Computed values

We ran one-shot HSE06 on r2SCAN+rVV10 orbitals and geometries on a Pca2_1 Hf₀.₅Zr₀.₅O₂ (001) slab in vacuum (6 cation layers) (polar axis c, Hf and Zr in alternate planes, with 1 × (F⁻ added on the positive face and H⁺ added on the negative face) per 26 Å² cell) (remark: not checked against measurements; sensitive to the arrangement of H; the k-mesh can miss a band edge) and found that its ionisation potential at the positive polar surface is 7.13 eV, its ionisation energy at the polarisation's negative face is 7.14 eV, its E_vac − E_CBM at the positive polar face is 2.21 eV, its EA (negative polar face) is 2.22 eV and its calculated bandgap (counting any surface states) is 4.9 eV.
We ran r2SCAN+rVV10 on a Pca2_1 ZrO₂ (101) slab in vacuum (8 cation layers) (polar axis c, with 4 H2O taken up on each face and 1 × (H⁺ taken off on the positive face and H⁺ added on the negative face) per 37 Å² cell) (remark: the same calculation in HSE06 missed its lab check; some molecules are loosely bound and turn easily; sensitive to the arrangement of H; the k-mesh can miss a band edge) and found that its E_vac − E_VBM(bulk) at the positive polar surface is 6.41 eV and its E_vac − E_VBM(bulk) at the negative polar surface is 5.11 eV.
When a Pca2_1 HfO₂ (011) slab in vacuum (8 cation layers) (polar axis c, with 2 × (OH⁻ added on the positive face and H⁺ added on the negative face) per 37 Å² cell) is calculated with HSE06 on r2SCAN+rVV10 geometries (remark: not checked against measurements; it may have no barrier to the lower form; sensitive to the arrangement of H; only metastable; the k-mesh can miss a band edge), the ionisation potential at the positive polar surface is 6.71 eV, the ionisation energy at the polarisation's negative face is 5.96 eV, the E_vac − E_CBM at the positive polar face is 1.87 eV, the EA (negative polar face) is 1.12 eV and the calculated bandgap (counting any surface states) is 4.8 eV.